N on O's site in amorphous In-Ga-Zn oxide (In:Ga:Zn = 1:1:4), at an O site originally bonded to Ga at 1.83 Å, Zn at 1.98 Å, In at 2.05 Å by DD-PBE0 (remark: a learned potential made the glass; not checked against measurements, and a related check on crystals missed; a single hole may be bound too weakly; one site in one model; includes a lasting rearrangement of the glass) => charge-state transition level (1+/0) under the CBM 0.56 eV, charge-state transition level (1+/0) referenced to the VBM 2.61 eV
Zr adatom on a freestanding h-BN monolayer by DFT-HSE06 (remark: the electrons may not be bound; the conduction band edge is a weakly bound state; such values missed their lab check) => charge-state transition level (0/1-) under the CBM 0.15 eV
O-site F in amorphous Ga-Zn mixed oxide ([Ga]:[Zn] = 1:1), O site originally coordinated by two Ga at 1.86 and 1.87 Å and one Zn at 1.93 Å by DFT-r2SCAN (remark: a learned potential made the glass; not checked against measurements; one site in one model; includes a lasting rearrangement of the glass) => charge-state transition level (1+/1-) under the CBM -0.32 eV
H interstitial in amorphous In-Sn-Zn-O (In:Sn:Zn = 4:1:1), average over samples by DD-PBE0 (remark: a learned potential made the glass; not checked against measurements; some of its traps are shallow in r2SCAN, and may ionise in a larger cell) => E_c − E(+1/-1), lowest-energy site for each charge state -0.70 eV
interstitial O in amorphous In-Ga-Zn oxide (In:Ga:Zn = 4:1:1), at a site where it rests at charge 0 as a peroxide ion, with O bonded to Zn at 2.01 Å, In at 2.21 Å, In at 2.65 Å, and O bonded to In at 2.20 Å, In at 2.26 Å by DFT-r2SCAN (remark: a learned potential made the glass; not checked against measurements, and a related check on crystals missed; the RPA puts such levels lower in energy; one site in one model; includes a lasting rearrangement of the glass) => charge-state transition level (0/2-) under the CBM 0.29 eV
interstitial O in amorphous In-Zn oxide (In:Zn = 1:3), at a site where it rests at charge 0 as a peroxide ion, with O bonded to Zn at 1.98 Å, Zn at 2.00 Å, and O bonded to Zn at 1.99 Å, In at 2.14 Å by HISS (remark: a learned potential made the glass; not checked against measurements, and a related check on crystals missed; a single hole may be bound too weakly; one site in one model; includes a lasting rearrangement of the glass) => charge-state transition level (0/1-) under the CBM 0.22 eV, charge-state transition level (1-/2-) under the CBM 1.59 eV, charge-state transition level (0/1-) referenced to the VBM 2.82 eV, charge-state transition level (1-/2-) referenced to the VBM 1.45 eV
interstitial H in amorphous In-Al-Zn oxide (In:Al:Zn = 3:1:2), mean over samples by DD-PBE0 (remark: a learned potential made the glass; not checked against measurements) => (+1/-1) CTL below the CBM (minimum-energy site for each charge, hydridic H only at -1) -0.54 eV
interstitial H in amorphous In-Hf-Zn oxide (In:Hf:Zn = 3:1:2), mean over sites by DFT-HSE06 (remark: a learned potential made the glass; not checked against measurements; the RPA puts such levels lower in energy; some of its traps are shallow in r2SCAN, and may ionise in a larger cell) => charge-state transition level (1+/1-) under the CBM -0.43 eV, energy separation E_C − E_T for the +1/-1 transition, each charge state having made any downhill hop -0.43 eV
H_i in amorphous SnO2, simulation cell of 156 atoms, sample ID 2 by HISS (remark: a learned potential made the glass; not checked against measurements) => (+1/-1) CTL below the CBM (minimum-energy site for each charge, hydridic H only at -1) -0.97 eV, E_c − E(+1/-1), lowest-energy site for each charge state -0.37 eV
CuAu-ordered GaAlAs2 [P-4m2], Pb_Al, alloy with an ordered atomic arrangement by DD-RSH-CAM (remark: spin-orbit coupling matters here, and is left out; this method missed its lab check) => charge-state transition level (0/1-) under the CBM 0.17 eV
F on O's site in amorphous Ga-Zn oxide (Ga:Zn = 5:1), at an O site originally bonded to Ga at 1.82 Å, Ga at 1.84 Å, Ga at 1.95 Å by HISS (remark: a learned potential made the glass; not checked against measurements; one site in one model; one of its charges may have a lower form; may include the glass's own relaxation; the ion has left its site, so it's more like an interstitial near a neutral vacancy; includes a lasting rearrangement of the glass) => charge-state transition level (1+/1-) under the CBM 0.07 eV
O_i defect in amorphous Ga-Zn oxide, cation ratio Ga:Zn = 1:5, at a site where it rests at charge 0 as a peroxide ion, with O bonded to Ga at 1.93 Å, Zn at 2.03 Å, Zn at 2.18 Å, and O bonded to Zn at 2.07 Å, Ga at 2.25 Å by DFT-HSE06 (remark: a learned potential made the glass; not checked against measurements, and a related check on crystals missed; a single hole may be bound too weakly; one site in one model; includes a lasting rearrangement of the glass) => charge-state transition level (1-/2-) under the CBM 1.51 eV, charge-state transition level (1-/2-) referenced to the VBM 1.02 eV
O interstitial in amorphous In-Ga-Zn-O (In:Ga:Zn = 3:1:2), site hosting a peroxo group at defect charge 0, one O having Zn and In neighbors at 1.93 and 2.44 Å respectively, its partner three In at 2.27, 2.31 and 2.32 Å by HSE06 (relaxed in HSE06) (remark: a learned potential made the glass; not checked against measurements, and a related check on crystals missed; the RPA puts such levels lower in energy; one site in one model; includes a lasting rearrangement of the glass) => charge-state transition level (0/2-) under the CBM 1.10 eV
Cl on O's site in amorphous In-Ga-Zn oxide (In:Ga:Zn = 4:2:3), at an O site originally bonded to In at 2.05 Å, In at 2.10 Å, In at 2.11 Å by HSE06 (relaxed in HSE06) (remark: a learned potential made the glass; not checked against measurements; one site in one model; one of its charges may have a lower form; includes a lasting rearrangement of the glass) => charge-state transition level (1+/1-) under the CBM -0.91 eV
H_i defect in amorphous In-Si oxide, cation ratio In:Si = 14:1, average over samples by HISS (remark: a learned potential made the glass; not checked against measurements; some of its traps are shallow in r2SCAN, and may ionise in a larger cell) => E_c − E(+1/-1), lowest-energy site for each charge state -0.72 eV
interstitial O2 molecule in amorphous In-Ga-Zn oxide (In:Ga:Zn = 1:4:1), void-adjacent site whose q = 0 configuration is triplet O2 bound end-on to In, O–In = 2.50 Å, distal O not metal-bound by DD-PBE0 (remark: a learned potential made the glass; not checked against measurements, and a related check on crystals missed; one site in one model) => charge-state transition level (0/2-) under the CBM 1.41 eV, charge-state transition level (0/1-) under the CBM 1.49 eV, charge-state transition level (1-/2-) under the CBM 1.32 eV
H_i defect in amorphous In-Sn oxide, cation ratio In:Sn = 5:1, simulation cell of 155 atoms, sample ID 2 by HISS (remark: a learned potential made the glass; not checked against measurements) => (+1/-1) CTL below the CBM (minimum-energy site for each charge, hydridic H only at -1) -0.91 eV, E_c − E(+1/-1), lowest-energy site for each charge state -0.63 eV
O interstitial in amorphous In-Ga-Zn-O (In:Ga:Zn = 1:1:2), where, in charge state 0, a peroxide bond joins an O lying 1.97 and 2.05 Å from two Ga atoms to an O lying 1.92 Å from Ga and 1.95 Å from Zn by DFT-HSE06 (remark: a learned potential made the glass; not checked against measurements, and a related check on crystals missed; the RPA puts such levels lower in energy; one site in one model; includes a lasting rearrangement of the glass) => charge-state transition level (0/2-) under the CBM 0.91 eV
Ge4Se3S [P-1], Cl on Se's site, an ordered alloy, on the 2i site with 3 Ge neighbours at a mean 2.56 Å by DD-RSH-CAM (remark: this method missed its lab check) => charge-state transition level (1+/1-) under the CBM 0.13 eV
H interstitial in amorphous In-W-Zn-O (In:W:Zn = 3:1:2), simulation cell of 155 atoms, sample ID 2 by HSE06 (relaxed in HSE06) (remark: a learned potential made the glass; not checked against measurements; the RPA puts such levels lower in energy) => (+1/-1) CTL below the CBM (minimum-energy site for each charge, hydridic H only at -1) -0.23 eV, E_c − E(+1/-1), lowest-energy site for each charge state 0.28 eV
trigonal tellurium, Si_i by DD-RSH-CAM (remark: an unsure finite-size correction; a lower state may be missing; spin-orbit coupling matters here, and is left out; a charge may not be stable; this method missed its lab check) => charge-state transition level (2+/0) under the CBM 0.28 eV
vacant O site in amorphous In–Ga oxide (In:Ga = 1:1), average over 4 sites, each O site surrounded by 2 In + 1 Ga by DFT-HSE06 (remark: a learned potential made the glass; not checked against measurements; the RPA puts such levels lower in energy; some of its traps are shallow in r2SCAN, and may ionise in a larger cell) => charge-state transition level (2+/0) under the CBM 0.03 eV, energy separation E_C − E_T for the +2/0 transition, each charge state having made any downhill hop 0.18 eV, (+2/0) level depth below E_C, both charge states fixed at one site 0.24 eV
F on O's site in amorphous In-Ga-Zn oxide (In:Ga:Zn = 1:2:1), at an O site originally bonded to Ga at 1.84 Å, Zn at 1.92 Å, In at 2.10 Å by HSE06 (relaxed in HSE06) (remark: a learned potential made the glass; not checked against measurements; one site in one model; one of its charges may have a lower form; includes a lasting rearrangement of the glass) => charge-state transition level (1+/1-) under the CBM -0.58 eV
interstitial O in amorphous In-Ga-Zn oxide (In:Ga:Zn = 3:2:1), at a site where it rests at charge 0 as a peroxide ion, with O bonded to Ga at 1.89 Å, Ga at 2.06 Å, and O bonded to Ga at 2.08 Å, In at 2.15 Å, In at 2.34 Å by HSE06 (relaxed in HSE06) (remark: a learned potential made the glass; not checked against measurements, and a related check on crystals missed; one site in one model) => charge-state transition level (0/1-) under the CBM 0.52 eV, charge-state transition level (1-/2-) under the CBM 1.33 eV, charge-state transition level (0/2-) referenced to the VBM 1.67 eV, charge-state transition level (1-/2-) referenced to the VBM 1.26 eV